Calculated properties

wolframite-type scandium tantalate (space group P2/c), (010)-oriented surface
functional: r2SCAN meta-GGA
non-dissociative H2 adsorption energy with the r2SCAN functional: -0.14 eV

TiCu3Zn intermetallic (space group Cmcm), (001)-oriented surface
functional: r2SCAN meta-GGA
non-dissociative H2 adsorption energy with the r2SCAN functional: -0.42 eV

CaMg2Ni9 intermetallic (space group R-3m), (02-21)-oriented surface
functional: r2SCAN meta-GGA
non-dissociative H2 adsorption energy with the r2SCAN functional: -0.08 eV

scandium hafnium nitride ScHf2N3 (space group Immm), (010)-oriented surface
functional: r2SCAN meta-GGA
non-dissociative H2 adsorption energy with the r2SCAN functional: -0.10 eV

titanium nitride Ti8N5 (space group P-4m2), (001)-oriented surface
functional: r2SCAN meta-GGA
non-dissociative H2 adsorption energy with the r2SCAN functional: -0.34 eV

alpha-tantalum hemicarbide, (01-11)-oriented surface
functional: r2SCAN meta-GGA
non-dissociative H2 adsorption energy with the r2SCAN functional: -0.26 eV

beta-K2SO4-type barium orthosilicate, (001)-oriented surface
functional: r2SCAN meta-GGA
non-dissociative H2 adsorption energy with the r2SCAN functional: -0.10 eV

scandium gallium telluride Sc7Ga2Te2 (space group Imm2), (010)-oriented surface
functional: r2SCAN meta-GGA
non-dissociative H2 adsorption energy with the r2SCAN functional: -0.26 eV

ordered Zr0.125Ti0.875N (space group Fm-3m), (100)-oriented surface
functional: r2SCAN meta-GGA
non-dissociative H2 adsorption energy with the r2SCAN functional: -0.12 eV

LiMgGa4 intermetallic (space group P-3m1), (0001)-oriented surface
functional: r2SCAN meta-GGA
non-dissociative H2 adsorption energy with the r2SCAN functional: -0.10 eV

Gd3BiO3 (space group C2/m), (100) surface
functional: r2SCAN meta-GGA
non-dissociative H2 adsorption energy with the r2SCAN functional: -0.11 eV

strontium zinc arsenide SrZn2As2 (space group Pnma), (001)-oriented surface
functional: r2SCAN meta-GGA
non-dissociative H2 adsorption energy with the r2SCAN functional: -0.11 eV

SrMg6Sn2 intermetallic (space group P4/mmm), (112)-oriented surface
functional: r2SCAN meta-GGA
non-dissociative H2 adsorption energy with the r2SCAN functional: -0.11 eV

MgAl2SiN4 (space group I-42m), (102)-oriented surface
functional: r2SCAN meta-GGA
non-dissociative H2 adsorption energy with the r2SCAN functional: -0.22 eV

Zr2AlN (space group P63/mmc), (10-10) surface
functional: r2SCAN meta-GGA
non-dissociative H2 adsorption energy with the r2SCAN functional: -0.28 eV

Sc6Te5S (space group C2/m), (10-1)-oriented surface
functional: r2SCAN meta-GGA
non-dissociative H2 adsorption energy with the r2SCAN functional: -0.17 eV